{"compound": "CaCuP2O7", "space_group": "P2_1/c", "method": "BLYP", "formation energy from the elements [eV per atom]": -2.2}